Calculated properties

MoW$_{3}$S$_{4}$Se$_{4}$, 2D form; GGA-PBEsol (remark: doubtful: the cell and its end members may not have kept one structure); mixing energy relative to isostructural WSSe and MoSSe sheets -1.493 meV/atom